Calculations on gaseous SiCl3(OiPr)⁻ (doublet, anion of: trichloro(isopropoxy)silane) with ωB97X-D3(BJ) yield a maximum bond angle θ(Cl-Si-O) of 104 deg.
With ωB97X-D3(BJ), we obtain for gaseous SiCl3(OCH2CF3)⁺ (doublet, cation of: trichloro(2,2,2-trifluoroethoxy)silane) a maximum bond angle θ(Cl-Si-O) of 106 deg.